Calculated properties

Formula & Symmetry & Method & Result \\
\hline
CrScSi & Pnma & r2SCAN & cell volume per atom 17.0 Å3/atom \\
Sr2Ra2Sb2O & I4/mmm & r2SCAN+rVV10 & mean Bader effective charge QB of Ra 1.33 e; mean Bader effective charge QB of Sr 1.41 e; mean Bader effective charge QB of Sb -1.97 e; mean Bader effective charge QB of O -1.54 e \\
SrYNi2P2 & P-3m1 & r2SCAN & 4d-projected electron count per Y site in the occupied bands 2.1; 3d-projected electron count per Ni site in the occupied bands 9.0; centre of gravity of the occupied Ni 3d states with respect to the Fermi energy -1.81 eV; 3p-projected electron count per P site in the occupied bands 4.2; centre of gravity of the occupied P 3p states with respect to the Fermi energy -3.57 eV \\
Ga2NaI3 & I4/mmm & r2SCAN+rVV10 & 4s-projected electron count per Ga site in the occupied bands 1.9; band center ε_4s − E_VBM of occupied Ga states -3.98 eV; 4p-projected electron count per Ga site in the occupied bands 1.1; 5p-projected electron count per I site in the occupied bands 5.3; band center ε_5p − E_VBM of occupied I states -2.70 eV \\
C12H10BiCl3N2 & P-1 & r2SCAN+rVV10 & 6s-projected electron count per Bi site in the occupied bands 2.0; band center ε_6s − E_VBM of occupied Bi states -8.68 eV; 6p-projected electron count per Bi site in the occupied bands 1.5; band center ε_6p − E_VBM of occupied Bi states -3.09 eV; 3p-projected electron count per Cl site in the occupied bands 5.5; band center ε_3p − E_VBM of occupied Cl states -1.61 eV \\
Ni2Co3 & R-3m & r2SCAN & Fermi-level DOS projected onto Co 3d orbitals (per eV per Co atom) 0.69; Fermi-level DOS projected onto Ni 3d orbitals (per eV per Ni atom) 0.72 \\
RhFe2Si & P4mm & r2SCAN & imaginary part of the interband dielectric function at 0.5 eV 28; imaginary part of the interband dielectric function at 0.75 eV 41; imaginary part of the interband dielectric function at 1 eV 32; imaginary part of the interband dielectric function at 1.25 eV 35; imaginary part of the interband dielectric function at 1.5 eV 34; imaginary part of the interband dielectric function at 2 eV 21 \\
Pt2Sr2Sb & Immm & r2SCAN+rVV10 & small-sphere absorption in water over the 400–700 nm range 18 μm²/μm³; small-sphere absorption in water over the 700–1350 nm range 4.9 μm²/μm³ \\
BeSb2F12 & P1 & r2SCAN+rVV10 shifted to the HSE06 gap & optical absorption edge at 1 μm⁻¹ (direct transitions only) 7.09 eV; computed absorption onset relative to the band gap 0.11 eV; optical absorption edge at 10 μm⁻¹ (direct transitions only) 7.58 eV; direct absorption coefficient at 589 nm 0.00 per μm; photovoltaic efficiency limit of a 0.5 μm film from direct optical transitions 0.0 % \\
Ba2FePaS5 & Cmc21 & r2SCAN+rVV10 & E_f -1.91 eV per atom \\
InAgBaTe3 & P2_1/m & r2SCAN+rVV10 & cell volume per atom 32.3 Å3/atom \\
Ni2Zr2Sb & P4/mbm & r2SCAN & first-neighbor distance r(Ni–Ni) 2.42 angstrom; nearest-neighbour Ni–Sb distance 2.69 angstrom; nearest-neighbour Zr–Ni distance 2.72 angstrom \\
C21H48N3NaZn & P1 & r2SCAN+rVV10 shifted to the HSE06 gap & refractive index in the long-wavelength limit 1.60; ε∞ 2.56; refractive index n (λ = 589 nm) 1.62; Δn(λ → ∞) 0.040; refractive-index anisotropy at 589 nm 0.049; Abbe number Vd 39 \\
EuPd2Bi2 & P4/nmm & HSE06 & computed energy gap 0.00 eV \\
Tl3Eu & Pm-3m & r2SCAN & L* 91; colour parameter a* -1; b* (CIELAB color) 6; chroma C* 6 \\
LaRuPd2Ga4 & R-3m & r2SCAN & 11 component of the elastic stiffness tensor in Voigt notation 213 GPa; 12 component of the elastic stiffness tensor in Voigt notation 94.7 GPa; 13 component of the elastic stiffness tensor in Voigt notation 69.9 GPa; 33 component of the elastic stiffness tensor in Voigt notation 142 GPa; 44 component of the elastic stiffness tensor in Voigt notation 58.4 GPa; 14 component of the elastic stiffness tensor in Voigt notation -26.3 GPa \\